ScRuPtSn [I-4m2], (100) surface, 6.4 Å film | optB88-vdW | work function Φ 4.3 eV
nickel chloride (NiCl2) [P63mc], Se(Cl) center (site 2 of 2), 1/16 substitution | PBEsol+DMFT | largest long-lived d-shell local moment in the paramagnetic state 1.873 μB | largest instantaneous d-shell moment m_inst 1.910 μB
VTaZnO6 [Cm] | DFT (PBEsol) (remark: doubtful: the cell and its end members may not have kept one structure) | excess enthalpy over a mechanical mixture of C2/m ZnV2O6 and C2/m ZnTa2O6 8.598 meV per atom
Zn2Mg6S3O2SeTe2 [Pmm2] | DFT (PBEsol) | heat of formation -1.2 eV atom⁻¹